- hexagonal MgTi5 (No. 187), pressure: 5 GPa: HSE06 hybrid DFT calculated band gap 0.00 eV
- trigonal Ni2AuSn2 (No. 156), pressure: 12 GPa: mBEEF volume 15.4 Å³ per atom
- tetragonal BeCd3Te4 (No. 121): GW (G0W0 from r2SCAN) calculated smallest direct gap 2.229 eV
- Zr3RhZn3Ge2 (P-62m): DFT (PBEsol) energy of formation -0.68 eV per atom
- rhombohedral RbK2Cu3P2 (No. 166): r2SCAN meta-GGA hole mass (harmonic mean over directions) 0.840 m_e, highest zone-centre vibration of the computed cell 368.6 cm⁻¹
- monoclinic Cd4Hg2S3TeSe2 (No. 8): DFT (PBEsol) volume 27.5 Å³ per atom
- tetragonal K2CdGeTe4 (No. 82): rMS-RPBEl volume 41.0 Å³ per atom
- orthorhombic Pb2SnS3 (No. 71): AM05 energy of formation -0.54 eV per atom